Computed values

A Zn atom (bonded to 4 O; 3.35 Å from the defect) at an O vacancy holding one H (charge -1; as H on metal; the missing O was bonded to 1 Ga and 2 Zn; nearest metals Zn at 1.4 Å, Ga at 1.6 Å, Zn at 2.3 Å, Zn at 3.2 Å and Zn at 3.3 Å) in amorphous Ga-Zn oxide (Ga:Zn = 1:2) was studied in DFT (r2SCAN) (remark: not checked against measurements; a learned potential made the glass; metals trap two of the electrons, and in HSE06 such forms are almost never as stable as charge +1; without the cell's charged background, about 0.2 eV higher per unit of positive charge; with the core hole its sign may differ), where its initial-state zinc 1s core-electron binding energy minus its mean value in the film without defects equals 0.37 eV and its ΔE$_B$(Zn 1s, initial state) with respect to the same site in the defect-free cell equals 0.02 eV. Within DFT (r2SCAN), a Zn atom (bonded to 3 O; to 4 O without the defect; 1.51 Å from the defect) at an O vacancy (charge 0; the missing O was bonded to 4 Zn; nearest metals Zn at 1.5 Å, Zn at 1.8 Å, Zn at 1.9 Å, Zn at 2.5 Å and Zn at 3.3 Å) in Ga-Zn-O in the amorphous phase (Ga:Zn at. ratio 1:5) (remark: not checked against measurements; a learned potential made the glass; with the core hole its sign may differ) is found to have an initial-state zinc 1s core-electron binding energy minus its mean value in the film without defects of 0.83 eV and a ΔE$_B$(Zn 1s, initial state) with respect to the same site in the defect-free cell of 1.01 eV. A Zn atom (bonded to 4 O; 3.77 Å from the defect) at an O vacancy holding one H (charge +1; as H on metal; the missing O was bonded to 1 Ga and 3 Zn; nearest metals Ga at 1.7 Å, Zn at 2.0 Å, Zn at 2.1 Å, Zn at 2.6 Å and Zn at 3.4 Å) in amorphous In-Ga-Zn oxide (In:Ga:Zn = 1:3:6) was studied in DFT (r2SCAN) (remark: not checked against measurements; a learned potential made the glass; without the cell's charged background, about 0.2 eV higher per unit of positive charge; with the core hole its sign may differ), where its initial-state zinc 1s core-electron binding energy minus its mean value in the film without defects equals 0.12 eV and its ΔE$_B$(Zn 1s, initial state) with respect to the same site in the defect-free cell equals 0.10 eV.